DFT results

boron phosphide(0001) surface (P3m1) by r²SCAN (remark: may be polar) => γ_surf 2.80 J m-2
BaRh(100) surface (Pnma) by r²SCAN => γ_surf 0.66 J m-2
face-centered cubic gold(331) surface by r²SCAN => γ_surf 1.00 J m-2 [measured: Au (Fm-3m): mean surface energy 1.35 J/m² (solid-vapor)]
YTaON2(001) surface (Cc) by r²SCAN => γ_surf 1.71 J m-2